Formula; Method; Remark; E_segr vs the same defect in bulk NiSi (<0 = bound) [eV]
diffusion of the interstitial H along the (111) twin boundary in MnP-type NiSi; DFT (PBEsol); not checked against measurements; -0.78